Computed values

We ran DFT-PBEsol on BaSr$_{2}$RuSb$_{2}$O$_{6}$ [P3m1] (+1% biaxial strain in the (0001) plane) and found that its density of states within about 0.4 eV of the Fermi level is 0.380 states/eV per atom, its energy relative to the unstrained cell is 1.840 meV/atom and its mean in-plane stress, positive in tension is 1.981 GPa.